Simulation summary

3C-silicon carbide [F-43m] by non-SCC DFTB (tight binding) (remark: doubtful: it includes the strain energy of another functional's geometry) => relative total energy (P3m1 phase taken as zero) -739.8 meV/atom